rutile GeO2 [P42/mnm, #136], Ba-for-Ge substitution (BaGe), in the growth that favours it most, with chemical potentials relative to the elements of -6.43 eV for Ba and -3.25 eV for Ge
functional: r2SCAN with HSE06 band edges
remark: not checked against measurements
E_form at the VBM (q = 0): 11.06 eV
E_form at the VBM (q = -1): 12.60 eV
E_form at the VBM (q = -2): 14.97 eV
formation energy with the Fermi level at midgap: 10.73 eV

InAlP2 [P-4m2], interstitial Cl, in the growth that favours it most, with chemical potentials relative to the elements of -1.88 eV for Cl
functional: r2SCAN with HSE06 band edges
remark: a lower state may be missing; not checked against measurements
E_form at the VBM (q = +1): 2.19 eV
E_form at the VBM (q = 0): 3.42 eV
E_form at the VBM (q = -1): 4.87 eV
formation energy with the Fermi level at midgap: 3.32 eV